DFT results

formula, space group, method, remark, theoretical band gap [eV]
ZnVAsO₆, P3̄1c, HSE06, -, 2.72
BaAg₂GeSe₂S₂, C2, HSE06, -, 1.30
CoCrWO6, P42nm, HSE06, -, 2.17
HfAu₄Zn₅, P4/mmm, r2SCAN, -, 0.00
KTmSnCl₆, P312, r2SCAN+rVV10, 4f levels left out, 4.11
ZnNiP₂O₇, P1̄, r2SCAN+U, -, 3.79
ZrCo4Pd, F-43m, r2SCAN, -, 0.00
Cs2Al2O(OH)6, Aea2, HSE06, -, 6.37